First-principles data

Within r2SCAN meta-GGA, Am2O2Br in C2/m is found to have a states at Fermi level with spin-orbit coupling of 0.92 per eV per atom. Ni4PdAu in F-43m was studied in r2SCAN meta-GGA, where its states at Fermi level with spin-orbit coupling equals 0.89 per eV per atom. Within r2SCAN meta-GGA, La2PtCu in P21/m is found to have a states at Fermi level with spin-orbit coupling of 0.90 per eV per atom and a cohesive energy with spin-orbit coupling of 4.90 eV/atom. HfRhCuGa in F-43m was studied in r2SCAN meta-GGA, where its states at Fermi level with spin-orbit coupling equals 0.54 per eV per atom. Within r2SCAN meta-GGA, Hf4ZrGa in C2/m is found to have a states at Fermi level with spin-orbit coupling of 0.87 per eV per atom. Within r2SCAN meta-GGA, TiCuAuAl in F-43m is found to have a states at Fermi level with spin-orbit coupling of 0.45 per eV per atom. Ca3Pd4Sb2 in C2/m was studied in r2SCAN meta-GGA, where its states at Fermi level with spin-orbit coupling equals 0.22 per eV per atom. Within r2SCAN meta-GGA, CaAu3Sn2 in C2/m is found to have a states at Fermi level with spin-orbit coupling of 0.31 per eV per atom.